HSE06 gives As on N's site next to Be on Ga's site in wurtzite GaN in P63mc (charge 0, spin 1/2, about Cs symmetry, nucleus: As with 1 Be at 2.28 Å and 3 Ga at 2.29 to 2.30 Å, part of the defect and with the most spin) (remark: the isotropic part lacks core polarization; in a test radical the isotropic part was over 25% off the all-electron value) a ⁷⁵As principal hyperfine coupling constant of smallest magnitude of 5.87 MHz, a principal HFCC A(⁷⁵As), intermediate in magnitude of 6.18 MHz and a largest-magnitude principal value of the ⁷⁵As hyperfine tensor of 597 MHz.
HSE06 predicts that a vanadium-on-Si substitution next to an As-on-Si substitution in 4H-CSi (4H polytype, charge 0, spin 1, on the hexagonal site of Si and the quasi-cubic site of Si, about Cs symmetry, nucleus: As with 4 C at 1.89 to 1.94 Å, part of the defect, 3.17 Å from the atom with the most spin) (remark: the isotropic part lacks core polarization; in a test radical the isotropic part was over 25% off the all-electron value) has a ⁷⁵As principal hyperfine coupling constant of smallest magnitude of 60.9 MHz, a principal HFCC A(⁷⁵As), intermediate in magnitude of 61.5 MHz and a largest-magnitude principal value of the ⁷⁵As hyperfine tensor of 68.1 MHz.